Calculated properties

Calculations on Sr3Al2HfO9 (P-3m1) with DFT (r2SCAN) yield a wavelength of the dip in R(λ) of 610 nm and a reflectance at the dip of 2 %. Calculations on NbFe4Al (F-43m, no. 216) with DFT (r2SCAN) yield a wavelength of the dip in R(λ) of 400 nm and a reflectance at the dip of 52 %. Calculations on Hf3PtAl3Ge2 (P-62m, no. 189) with DFT (r2SCAN) yield a wavelength of the dip in R(λ) of 470 nm and a reflectance at the dip of 43 %. Calculations on Ba4RhO6 (I4/mmm) with DFT (r2SCAN) yield a wavelength of the dip in R(λ) of 600 nm and a reflectance at the dip of 12 %.